DFT results

crystal & space group & system & lab value & method & formation energy from the elements [eV per atom] \\
\hline
cubic Ti$_{3}$As$_{3}$Te & I$\bar{4}$3m, cubic & - & - & GGA-PBEsol & -0.79 \\
monoclinic HgV$_{2}$O$_{6}$ (mercury(II) metavanadate) & C2/m, monoclinic & - & - & r²SCAN+U & -1.93 \\
hexagonal BiSn & P6$_{3}$/mmc, hexagonal & - & - & r²SCAN+rVV10 & 0.07 \\
hexagonal Al$_{3}$V$_{2}$MgSc & P$\bar{6}$m2, hexagonal & - & - & r²SCAN & -0.18 \\
monoclinic Al$_{3}$BeLiSi$_{33}$C$_{36}$ & Cm, monoclinic & - & - & r²SCAN & -0.25 \\
orthorhombic Cd$_{2}$GeAs$_{4}$ & Pnma, orthorhombic & - & - & r²SCAN & -0.15 \\
Mo2ReSi6 & Fmmm & - & - & r²SCAN & -0.40 \\
orthorhombic W$_{5}$Sc$_{2}$B$_{7}$ & Cmcm, orthorhombic & - & - & r²SCAN & -0.54 \\
orthorhombic Mg$_{6}$GeO$_{8}$ & Cmmm, orthorhombic & - & - & HSE & -2.60 \\
tetragonal Ir$_{3}$RuNa$_{4}$Ge$_{4}$ & P$\bar{4}$2m, tetragonal & - & - & r²SCAN & -0.36 \\
Sr8O7 & Cmme & - & - & r²SCAN+rVV10 & -2.78 \\
orthorhombic BiIn$_{3}$Mg$_{3}$ & Cmmm, orthorhombic & - & - & r²SCAN+rVV10 & -0.11 \\
rhombohedral SnY$_{4}$CsS$_{4}$ & R$\bar{3}$m, rhombohedral & - & - & r²SCAN & -1.90 \\
orthorhombic Al$_{3}$CuSi$_{2}$O$_{10}$ & Pca2$_{1}$, orthorhombic & - & - & r²SCAN & -2.74 \\
orthorhombic Sr$_{2}$Ba$_{2}$GeTe$_{2}$ & Fdd2, orthorhombic & - & - & r²SCAN+rVV10 & -1.44 \\
WC-type molybdenum monocarbide & - & - & formation enthalpy -0.0435 eV/atom (simple hexagonal, 298 K) & DFT-LDA & -0.23 \\
monoclinic HfCoLa$_{2}$O$_{6}$ & P2$_{1}$/c, monoclinic & - & - & r²SCAN+U+rVV10 & -3.36 \\
Y3O4 & R-3m & no spin & - & r²SCAN+rVV10 & -3.57 \\
monoclinic Pd$_{3}$Te$_{2}$ & P2$_{1}$/m, monoclinic & - & - & r²SCAN & -0.31 \\
SrPbS2 & P4/mmm & - & - & r²SCAN+rVV10 & -1.59 \\
orthorhombic Sc$_{3}$CO$_{2}$ & Fddd, orthorhombic & - & - & r²SCAN & -2.56 \\
orthorhombic Pb$_{2}$LuTaO$_{6}$ (lead lutetium tantalate) & Pnma, orthorhombic & - & - & r²SCAN+rVV10 & -2.65 \\
AgRe₂N₄ (silver rhenium nitride) & I4̄2m & - & - & r²SCAN & 0.32 \\
hexagonal AlBeNd$_{3}$S$_{7}$ & P6$_{3}$, hexagonal & - & - & r²SCAN & -1.91 \\
monoclinic Hf$_{4}$LaBa$_{2}$TlO$_{12}$ & Pm, monoclinic & - & - & r²SCAN & -3.46 \\
Ca7In2O10 & P-1 & - & - & r²SCAN & -2.84 \\
monoclinic Pt$_{3}$Si & - & - & Pt3Si (phase not stated): formation enthalpy -211 kJ/mol (298 K) & r²SCAN & -0.53 \\
KAgZnSiO4 & Pc & - & - & HSE & -1.83 \\
trigonal Cd$_{2}$CaP$_{2}$ & P$\bar{3}$m1, trigonal & - & - & r²SCAN+rVV10 & -0.72 \\
tetragonal W$_{2}$K$_{3}$Si$_{2}$N$_{8}$ & P$\bar{4}$, tetragonal & - & - & r²SCAN & -0.77 \\
Ba2HfSe4 & P42/ncm & - & - & r²SCAN & -2.04 \\
monoclinic NiTiP$_{2}$O$_{8}$ & P2$_{1}$/c, monoclinic & - & - & r²SCAN+U & -2.49 \\